Calculated properties

HSE06 on r2SCAN geometries gives an O atom (bonded to 2 In, 1 Ga and 1 Zn; 3.34 Å from the defect) at an O vacancy (charge +2; the missing O was bonded to 1 Ga and 2 Zn; nearest metals Zn at 1.9 Å, Zn at 2.0 Å, Ga at 2.2 Å, Zn at 3.3 Å and Ga at 3.5 Å) in amorphous InGaZnO4 of low density (5.24 g/cm³) (remark: such values missed their lab check; a learned potential made the glass; the sign means little, as η is near 1) a quadrupole coupling C_Q of ¹⁷O of 2.13 MHz. HSE06 on r2SCAN geometries gives an O atom (bonded to 1 In, 2 Ga and 1 Zn; 3.74 Å from the defect) at interstitial H (charge +1; as a hydroxyl; nearest metals Zn at 2.5 Å, Zn at 2.5 Å, Zn at 2.5 Å, Ga at 3.2 Å and Ga at 3.2 Å) in amorphous mixed oxide of indium, gallium and zinc in the atomic proportions 1:2:1 (remark: such values missed their lab check; a learned potential made the glass) a quadrupole coupling C_Q of ¹⁷O of 1.22 MHz. ωB97M-V//PBE0-D3(BJ) gives the gas-phase reaction ZnMe(NHiPr) → ZnMe + NHiPr (remark: not checked against measurements) a bond dissociation enthalpy at 298 K of 326.3 kJ/mol, a Gibbs energy of reaction at 298 K and 1 bar of 280 kJ/mol, a Gibbs energy of reaction at 500 K and 1 bar of 246 kJ/mol and a Gibbs energy of reaction at 700 K and 1 bar of 213 kJ/mol. DD-RSH-CAM gives Fe on Ga's site in alpha-Ga2O3 (R-3c) (remark: a charge may not be stable; this method missed its lab check on levels) an emission width at 300 K (electron capture at charge +1) of 0.76 eV.